Ti<sub>3</sub>Al<sub>5</sub> [Pmmm] by PBEsol => ΔE<sub>f</sub> -0.4 eV atom⁻¹
ordered Sc<sub>0.5</sub>Ga<sub>0.5</sub>N [Cm] by PBE (remark: doubtful: it includes the strain energy of another functional's geometry) => ΔE<sub>f</sub> -0.9 eV atom⁻¹
AgCuO [Cmme] by MACE-MPA-0 (machine-learned potential) (remark: doubtful: it relaxed to a cell whose proportions differ from the given one's by over 8%) => ΔE<sub>f</sub> -0.4 eV atom⁻¹
In<sub>2</sub>Te<sub>5</sub> [I4/m] by PBEsol => ΔE<sub>f</sub> -0.2 eV atom⁻¹; vs expt.: In2Te5 (phase not stated): formation enthalpy = -175.3 kJ/mol, or -0.2596 eV/atom (298.15 K)
PdSe2 [Pbca] by rev-vdW-DF2 (remark: doubtful: the cell's symmetry or starting geometry may have kept it from a lower structure) => ΔE<sub>f</sub> -0.3 eV atom⁻¹
Sn3SSeTe [Imm2] by PBE => ΔE<sub>f</sub> -0.3 eV atom⁻¹
ordered CdSe<sub>0.75</sub>Te<sub>0.25</sub> [P4/mmm] by LDA => ΔE<sub>f</sub> -0.4 eV atom⁻¹
GeSnSeTe [P-6m2] by LDA => ΔE<sub>f</sub> -0.1 eV atom⁻¹
Sn<sub>3</sub>N<sub>4</sub> [I-43d] by rVV10 (remark: doubtful: it includes the strain energy of another functional's geometry) => ΔE<sub>f</sub> 0.3 eV atom⁻¹
CdCoTe<sub>2</sub> [R3m] by PET-OMat-S (machine-learned potential) (remark: not the ground state) => ΔE<sub>f</sub> -0.1 eV atom⁻¹
GaB<sub>2</sub>PAs<sub>2</sub> [P3m1] by LDA => ΔE<sub>f</sub> 0.0 eV atom⁻¹
ordered Ti<sub>0.25</sub>Zr<sub>0.75</sub>O<sub>2</sub> [P2/m] by PBEsol => ΔE<sub>f</sub> -3.3 eV atom⁻¹